Computed values

HfPdPtAu (F222) / r2SCAN / density: 16.96 g/cm^3 / mean nearest-neighbour distance: 2.857 angstrom / mean Pd–neighbor distance (12 nearest neighbors): 2.862 angstrom / mean Pt–neighbor distance (12 nearest neighbors): 2.862 angstrom
Ti2N (P63/mmc) / HSE12s+SOC / calculated energy band gap: 0.00 eV
potassium calcium arsenide KCaAs (No. 129) / DD-r²SCANH / calculated minimum direct band gap: 2.819 eV
InAl4PAs4 (No. 160), [0001] axis strained by +1.5%, remaining dimensions unchanged / OFR2 / strain energy: 2.185 meV atom⁻¹ / axial stress under uniaxial loading (tensile positive): 2.129 GPa
Rh3Zn2Sb (P-3m1), +3% uniaxial strain along [11-20] / BEEF-vdW / atomic volume: 15.3 Å³/atom
rubidium mercury bismuth chloride RbHgBiCl6 (No. 149) / PBEsol+D3(BJ) (remark: doubtful: it includes the strain energy of another functional's geometry) / E_form: -1.19 eV atom⁻¹
CuNCO (No. 63) / GW (G0W0@PBE) / calculated energy band gap: 3.02 eV
Cd3ZnS3Te (No. 156), (0001) in-plane biaxial strain of +3%, no out-of-plane cell relaxation / PET-OMat-S (machine-learned potential) / strain energy: 14.23 meV atom⁻¹ / average in-plane stress (σ_xx + σ_yy)/2 (tensile > 0): 2.660 GPa
Cu3Si (tricopper silicide) (No. 139) / r²SCAN+SOC / N(E) within ~0.2 eV of E_F: 0.215 states/eV per atom / average Fermi velocity: 9.453 10⁵ m/s
scandium gallium aluminum nitride ScGaAl2N4 (No. 6) / PET-MAD-S 1.6 (machine-learned potential) / E_form: -1.42 eV atom⁻¹
Li2ZnBrCl3 (No. 8) / vdW-DF-cx / average electron effective mass: 0.42 m₀
Fr2KBiH2F4 (No. 139) / r2SCAN / density: 5.707 g/cm^3 / mean nearest-neighbour distance: 2.506 angstrom / a-axis lattice constant: 6.849 angstrom / c-axis length: 9.578 angstrom / mean K-site bond distance (CN = 6): 2.576 angstrom